Simulation summary

With RPBE//rev-vdW-DF2, we obtain for the reaction HCOOH* → HCO* + OH* on Rh(100) an intrinsic activation energy of the surface step, from the adsorbed reactant of 0.67 eV and a transition-state energy relative to the gas-phase reactant of 0.50 eV.
With RPBE//rev-vdW-DF2, we obtain for the reaction AlH3(N(CH3)3)* → AlH2(N(CH3)3)* + H* on Ru(0001) precovered with 1.3 hfac per nm² (1.59 nm² cell, hfac: hexafluoroacetylacetonate) (remark: it may split as it lands) an intrinsic activation energy of the surface step, from the adsorbed reactant of 0.11 eV.
Calculations on the dissociation of adsorbed N2H4 into adsorbed NH2NH and H on CH2CHCH2-precovered Ir(211) (1.8 CH2CHCH2 per nm²) (in-plane cell area 1.09 nm²) with r²SCAN+rVV10//rev-vdW-DF2 (remark: the same calculation in rev-vdW-DF2 missed its lab check on clean surfaces' barriers) yield an intrinsic activation energy of the surface step, from the adsorbed reactant of 0.58 eV, a reverse activation barrier from the separately adsorbed products of 1.36 eV and a transition-state energy relative to that on the clean surface, both referenced to the gas phase of 0.43 eV.
With RPBE//rev-vdW-DF2, we obtain for the dissociation of adsorbed HCHO into adsorbed CH2 and O on PF3-precovered Mo(110) (3.6 PF3 per nm²) (in-plane cell area 1.12 nm²) an intrinsic activation energy of the surface step, from the adsorbed reactant of 0.40 eV, a reverse activation barrier from the separately adsorbed products of 2.13 eV and a transition-state energy relative to that on the clean surface, both referenced to the gas phase of -0.04 eV.